First-principles data

CH3 adsorbed on monolayer MoS2 (freestanding), coverage 0.72 per nm², intact
functional: r²SCAN+rVV10
remark: the gap nearly closes, so it's sensitive to the cell and method
minimum C-S distance between adsorbate C and surface S: 1.79 Å
largest change in C-H bond length on adsorption: 0.011 Å